Task: estimate the DFT (r2SCAN) result for monoclinic Al5Co4Nb2Ti [Pm, no. 6].
Answer: volume 13.7 Å³/atom